SevenNet-l3i5 (machine-learned potential) run on Rb₂SrO₂ (P-3m1) finished: lowest zone-centre optic mode frequency (negative when imaginary) = 53.58 cm^-1
DFT-PBEsol run on MgSnCl₆ (R-3) finished: bulk modulus B0 = 26 GPa